[r2SCAN+SOC] trigonal Ta2NbWC2 (11-20) (space group P3m1), film 7.7 angstroms in thickness: work function = 3.69 eV